A neutral Pt vacancy in CaPdPtGe2 (I-4m2) (25-atom cell, from the pure elements) was studied in SOGGA (remark: doubtful: it includes the strain energy of another functional's geometry), where its E_form equals 1.45 eV.